Formula, System, Theory, Remark, Result
a-SiO₂ (4.1 OH/nm²), "reaction O-H* + SiH2(NHtBu)2 → O-SiH(NHtBu)2* + H2 (first ligand exchange), simulation box cross-sectional area: 1.45 nm2", r2SCAN+rVV10, one patch of a glass that a learned potential made, H-H distance at the transition state (a bond that the reaction forms) 1.17 Å; TS bond length of the new Si-O bond 1.90 Å; saddle-point distance R(O···H) of the bond broken in the reaction 1.11 Å; saddle-point distance R(Si···H) of the bond broken in the reaction 1.68 Å; TS imaginary frequency (lower bound) 998 1/cm
otherwise clean Si(001)-2×1 with rebonded SB steps, "reaction H* + H* → H2(g) (recombinative desorption) at the two atoms of the upper terrace's last dimer (Si-H and Ge-H), 4.73 nm² cell", r2SCAN+rVV10, "the steps were kept buckled, though a level form with spins is lower in some methods", transition-state interatomic distance of the H–H bond made in the reaction 0.97 Å; transition-state interatomic distance of the Si–H bond broken in the reaction 1.67 Å; transition-state interatomic distance of the Ge–H bond broken in the reaction 2.13 Å; lower bound on the TS imaginary frequency 752 1/cm